Calculated properties

| crystal | system | functional | remark | result |
|---|---|---|---|---|
| Cl/Si(100)-(2×1) with Cl-Si-Si-Cl dimers | etch step (*Ge)(*Si)(*SiCl)SiCl + HCl(g) → (*Si)(*SiCl)SiCl2 + *GeH (HCl breaking the Si-Ge back bond; Ge in place of one of the site's Si neighbours), simulation cell of 1.18 nm² | rev-vdW-DF2//r2SCAN+rVV10 | r2SCAN+rVV10 missed its lab check on barriers | activation barrier (from the adsorbed state) 1.52 eV; transition-state energy (relative to the separated reactants) 1.37 eV; reverse barrier 1.08 eV; overall barrier (largest rise from any state to a later one) 1.52 eV |
| α-cristobalite SiO2(101) with 4.9 single silanols per nm² | reaction O-Si(nPr)Cl2* + H2O + H2O → O-Si(nPr)Cl(OH)* + HCl + H2O (co-reactant's ligand exchange; following O-H* + Si(nPr)Cl3 → O-Si(nPr)Cl2* + HCl; the grafted Si is bonded to one O of the surface), 1.63 nm² cell | ωB97M-V//r2SCAN+rVV10 with a CCSD(T) cluster correction | r2SCAN+rVV10 missed its lab check on barriers; a higher saddle may lie on the way; a lower path may exist | activation barrier (from the adsorbed state) 0.91 eV; transition-state energy (relative to the separated reactants) -0.19 eV; reverse barrier (from the adsorbed products) 0.78 eV; overall barrier (largest rise from any state to a later one, desorption included) 1.05 eV |